We ran r2SCAN meta-GGA on Y3Co2Si7 (Cmmm, orthorhombic) and found that its ε1 at 633 nm is 10 and its imaginary part of the dielectric function at 633 nm is 26. When rock-salt AgF (Fm-3m) is calculated with r2SCAN meta-GGA, the ε1 at 633 nm is 4.9 and the imaginary part of the dielectric function at 633 nm is 1.7. We ran r2SCAN meta-GGA on Ti6MoZn5 (Cmmm) and found that its ε1 at 633 nm is 4.8 and its imaginary part of the dielectric function at 633 nm is 24. When La7Ru2Ge2 (Imm2, orthorhombic) is calculated with r2SCAN meta-GGA, the ε1 at 633 nm is 2.3 and the imaginary part of the dielectric function at 633 nm is 27. We ran r2SCAN+rVV10 on CaSnP (P4/nmm, tetragonal) and found that its ε1 at 633 nm is 7.2 and its imaginary part of the dielectric function at 633 nm is 7.8. When SrIr2Al2 (I4/mmm) is calculated with r2SCAN meta-GGA, the ε1 at 633 nm is 4.2 and the imaginary part of the dielectric function at 633 nm is 27. We ran r2SCAN+U on Sr2FeHfO6 (P4/mmm, tetragonal) and found that its ε1 at 633 nm is 4.0 and its imaginary part of the dielectric function at 633 nm is 1.9. We ran r2SCAN meta-GGA on Ta2NbRu (P4/mmm, tetragonal) and found that its ε1 at 633 nm is -2.0 and its imaginary part of the dielectric function at 633 nm is 25. We ran r2SCAN meta-GGA on SrIr2GaSi (P4/nmm, tetragonal) and found that its ε1 at 633 nm is 1.3 and its imaginary part of the dielectric function at 633 nm is 21. When TaFeRu2 (P4/mmm, tetragonal) is calculated with r2SCAN meta-GGA, the ε1 at 633 nm is 16 and the imaginary part of the dielectric function at 633 nm is 39. When YMgPt6 (P4/mmm, tetragonal) is calculated with r2SCAN meta-GGA, the ε1 at 633 nm is 7.1 and the imaginary part of the dielectric function at 633 nm is 21. We ran r2SCAN meta-GGA on Sc2MgGa (Fm-3m) and found that its ε1 at 633 nm is -4.9 and its imaginary part of the dielectric function at 633 nm is 22.